Computed values

Crystal	Symmetry	System	Method	Remark	Result
TiN	Fm-3m	A step (close-packed, with a square microfacet) on the Ti-ended (111) surface, unreconstructed, one layer high, from the vicinal (223) surface with terraces 12.0 Å wide, second lowest-energy edge termination in PBEsol at midway chemical potentials, whose least coordinated atom is Ti with 3 neighbours, with 0.33 more N atoms per period than the crystal and its terraces would have	RPBE on rescaled PBEsol geometries	the same calculation in r2SCAN+rVV10 missed its lab check; the unreconstructed terrace may be unstable against steps	step formation energy per period (chemical potentials midway between the pure elements' limits) -428 meV; step formation energy per length (chemical potentials midway between the pure elements' limits) -141.5 meV/Å; step formation energy per period (Ti-rich, at pure Ti's chemical potential) 83 meV; step formation energy per period (N-rich, at pure N's chemical potential) -940 meV
Co	P63/mmc	step along [-12-10] on the (10-10) surface, unreconstructed, terrace ending in a close pair of planes, one layer high, from the vicinal (30-31) surface with terraces 11.9 Å wide, lowest-energy edge termination in PBEsol, whose least coordinated atom is Co with 8 neighbours	RPBE on rescaled PBEsol geometries	the same calculation in r2SCAN+rVV10 missed its lab check	step formation energy per period 268 meV; step formation energy per length 106.5 meV/Å